Q: What does DFT-r2SCAN give for an O atom (bonded to 1 In, 2 Ga and 1 Zn; 3.13 Å from the defect) at an O vacancy (charge 0; the missing O was bonded to 1 In, 1 Ga and 2 Zn; nearest metals Zn at 2.1 Å, Ga at 2.2 Å, In at 2.3 Å, Zn at 2.4 Å and Zn at 3.0 Å) in low-density amorphous InGaZnO$_{4}$ (4.75 g/cm³) (remark: not checked against measurements; a learned potential made the glass; with the core hole its sign may differ)?
A: The initial-state O 1s binding-energy shift (relative to its element's mean in the defect-free film) is 0.10 eV and the initial-state O 1s binding-energy shift (relative to the same atom without the defect) is -0.20 eV.